Within RPBE//rev-vdW-DF2, the reaction Cu(hfac)(cod)* → Cu(cod)* + hfac* on Al-terminated θ-CuAl2(001) precovered with 13.7 H per nm² (1.83 nm² cell, cod: 1,5-cyclooctadiene, hfac: hexafluoroacetylacetonate) (remark: the surface itself rearranges; the layer rearranges into a higher form than its reference, and a lower one may exist; an adsorbed state may be short-lived; it may split as it lands; the barrier may be too high, as the path starts above the reactants' lowest state; the saddle has no imaginary mode on a rigid slab; may include a further rebuilding of the surface) is found to have a transition-state energy relative to the adsorbed reactant of 0.73 eV.